First-principles data

According to rVV10, PtNiCuRu (space group #44) (remark: doubtful: it includes the strain energy of another functional's geometry) has an energy of mixing from PtNiCu2 and PtNiRu2 in the P4mm structure of 123.6 meV/atom.
At the r²SCAN-L level, Pt2Ni2CuRu3 (space group I4mm) (remark: doubtful: it includes the strain energy of another functional's geometry) shows an energy of mixing from PtNiCu2 and PtNiRu2 in the P4mm structure of 108.4 meV/atom.